| Crystal | Symmetry | Case | Theory | Mean lattice thermal conductivity at 300 K by the Boltzmann equation in a learned potential [W/(m K)] | Lattice thermal conductivity in its best direction at 300 K by the Boltzmann equation in a learned potential [W/(m K)] | Lattice thermal conductivity in its worst direction at 300 K by the Boltzmann equation in a learned potential [W/(m K)] | Ratio of the best direction's lattice thermal conductivity to the worst's at 300 K by the Boltzmann equation in a learned potential | Mean lattice thermal conductivity with one isotope of each element at 300 K by the Boltzmann equation in a learned potential [W/(m K)] | Mean width of the phonons, as a share of their frequency, at 300 K by the Boltzmann equation in a learned potential [%] | measured |
|---|---|---|---|---|---|---|---|---|---|---|
| Mg2FeWO6 | R3 | temperature: 300 | Boltzmann equation in PET-OMat, on a structure that the potential relaxed and DFT didn't | 4.53 | 4.68 | 4.46 | 1.05 | 4.55 | 2.39 | - |
| Sn3As3P | I213 | temperature: 300 | Boltzmann equation in PET-MAD, on a structure that the potential relaxed and DFT didn't | 7.24 | 7.24 | 7.24 | 1.00 | 7.46 | 0.50 | - |
| VScO4 | I41/amd | temperature: 300 | Boltzmann equation in PET-MAD, on a structure that the potential relaxed and DFT didn't | 4.11 | 4.41 | 3.96 | 1.11 | 4.12 | 3.58 | - |
| MgP4 | P21/c | temperature: 300 | Boltzmann equation in PET-MAD, on a structure that the potential relaxed and DFT didn't | 7.63 | 8.98 | 6.06 | 1.48 | 7.71 | 1.11 | - |
| Cd2YBaLi2NaSb4 | P21/m | temperature: 300 | Boltzmann equation in PET-MAD, on a structure that the potential relaxed and DFT didn't | 0.85 | 1.03 | 0.67 | 1.53 | 0.85 | 5.97 | - |
| ZnSeO4 | I-4 | temperature: 300 | Boltzmann equation in PET-MAD, on a structure that the potential relaxed and DFT didn't | 1.50 | 1.65 | 1.21 | 1.36 | 1.51 | 6.99 | - |
| NiCsO2 | C2/m | temperature: 300 | Boltzmann equation in PET-OMat, on a structure that the potential relaxed and DFT didn't | 2.81 | 7.05 | 0.61 | 11.56 | 3.06 | 7.75 | - |
| Al4K3CsO8 | Pca21 | temperature: 300 | Boltzmann equation in PET-MAD, on a structure that the potential relaxed and DFT didn't | 1.93 | 2.03 | 1.77 | 1.15 | 1.93 | 4.20 | - |
| Bi2Ga3InNa4Sb14 | Pm | temperature: 300 | Boltzmann equation in PET-MAD, on a structure that the potential relaxed and DFT didn't | 0.63 | 1.19 | 0.31 | 3.81 | 0.63 | 4.09 | - |
| GaAg2Rb2CsSeS3 | P21/c | temperature: 300 | Boltzmann equation in PET-MAD, on a structure that the potential relaxed and DFT didn't | 0.27 | 0.30 | 0.21 | 1.44 | 0.27 | 5.31 | - |
| TiGeO4 | Cmmm | temperature: 300 | Boltzmann equation in PET-MAD, on a structure that the potential relaxed and DFT didn't | 17.70 | 24.88 | 12.76 | 1.95 | 17.97 | 2.47 | - |
| PbGa2O4 | Ama2 | temperature: 300 | Boltzmann equation in PET-MAD, on a structure that the potential relaxed and DFT didn't | 1.84 | 2.22 | 1.46 | 1.52 | 1.84 | 2.86 | - |
| TaFeO4 | Cmmm | temperature: 300, grain: 20 | Boltzmann equation in PET-OMat, on a structure that the potential relaxed and DFT didn't | 12.34 | 20.06 | 5.69 | 3.53 | 12.36 | 2.76 | - |
| AlIn7O12 | P42/nmc | temperature: 300 | Boltzmann equation in PET-MAD, on a structure that the potential relaxed and DFT didn't | 2.61 | 2.85 | 2.13 | 1.34 | 2.61 | 4.22 | - |
| Zn4SbPI2 | I-42m | temperature: 300 | Boltzmann equation in PET-MAD, on a structure that the potential relaxed and DFT didn't | 1.49 | 1.74 | 1.01 | 1.72 | 1.50 | 4.07 | - |
| VSrNaSiO6 | F-43m | temperature: 300, grain: 20 | Boltzmann equation in PET-MAD, on a structure that the potential relaxed and DFT didn't | 6.18 | 6.18 | 6.18 | 1.00 | 6.27 | 3.61 | - |
| Al6Ba4O12Te | I-43m | temperature: 300 | Boltzmann equation in PET-MAD, on a structure that the potential relaxed and DFT didn't | 3.38 | 3.38 | 3.38 | 1.00 | 3.39 | 1.60 | - |
| YNb3O6 | P-62m | temperature: 300 | Boltzmann equation in PET-MAD, on a structure that the potential relaxed and DFT didn't | 29.84 | 36.36 | 16.81 | 2.16 | 29.88 | 0.43 | - |
| Mg7Ni8O20 | I-4 | temperature: 300 | Boltzmann equation in PET-OMat, on a structure that the potential relaxed and DFT didn't | 7.74 | 7.75 | 7.74 | 1.00 | 7.77 | 1.98 | - |
| Nb2Au3Cu3Se8 | R3m | temperature: 300 | Boltzmann equation in PET-OMAD, on a structure that the potential relaxed and DFT didn't | 0.48 | 0.53 | 0.46 | 1.16 | 0.49 | 4.50 | - |
| KLaPt2O4 | P4/mmm | temperature: 300 | Boltzmann equation in PET-MAD, on a structure that the potential relaxed and DFT didn't | 6.48 | 9.29 | 0.86 | 10.75 | 6.51 | 4.22 | - |
| Hg3TeO6 | R-3 | temperature: 300 | Boltzmann equation in PET-MAD, on a structure that the potential relaxed and DFT didn't | 1.61 | 1.93 | 0.98 | 1.97 | 1.62 | 1.82 | - |
| AlGeP | P3m1 | temperature: 300 | Boltzmann equation in PET-MAD, on a structure that the potential relaxed and DFT didn't | 40.62 | 48.25 | 25.38 | 1.90 | 43.57 | 0.38 | - |
| ZnCdMgAs2 | I41/acd | temperature: 300 | Boltzmann equation in PET-MAD, on a structure that the potential relaxed and DFT didn't | 0.62 | 0.64 | 0.57 | 1.11 | 0.62 | 6.13 | - |
| Ti3Lu4O12 | P1 | temperature: 300 | Boltzmann equation in PET-MAD, on a structure that the potential relaxed and DFT didn't | 4.00 | 4.67 | 3.26 | 1.43 | 4.01 | 2.96 | - |
| CuPd4O5 | Cccm | temperature: 300 | Boltzmann equation in PET-MAD, on a structure that the potential relaxed and DFT didn't | 34.59 | 37.96 | 28.49 | 1.33 | 36.89 | 0.60 | - |
| GaGe2Si4As | R3m | temperature: 300 | Boltzmann equation in PET-MAD, on a structure that the potential relaxed and DFT didn't | 49.24 | 56.03 | 35.67 | 1.57 | 53.21 | 0.35 | - |
| MoHg3O6 | R-3 | temperature: 300 | Boltzmann equation in PET-MAD, on a structure that the potential relaxed and DFT didn't | 1.90 | 2.03 | 1.63 | 1.25 | 1.90 | 6.08 | - |
| ScNaS2 | R-3m | temperature: 300, grain: 20 | Boltzmann equation in PET-MAD, on a structure that the potential relaxed and DFT didn't | 6.97 | 8.69 | 3.54 | 2.45 | 7.01 | 1.26 | - |
| SnCdP2 | P-4m2 | temperature: 300, grain: 20 | Boltzmann equation in PET-MAD, on a structure that the potential relaxed and DFT didn't | 20.59 | 21.04 | 19.71 | 1.07 | 21.99 | 0.45 | SnCdP2 (chalcopyrite, I-42d): thermal conductivity = 14 W/(m K) (300 K) |
| BiLa4O4I | P4/mmm | temperature: 300 | Boltzmann equation in PET-MAD, on a structure that the potential relaxed and DFT didn't | 4.23 | 5.92 | 0.86 | 6.89 | 4.24 | 1.60 | - |
| ScAlSe3 | R3m | temperature: 300 | Boltzmann equation in PET-MAD, on a structure that the potential relaxed and DFT didn't | 10.99 | 15.70 | 1.58 | 9.92 | 11.51 | 0.90 | - |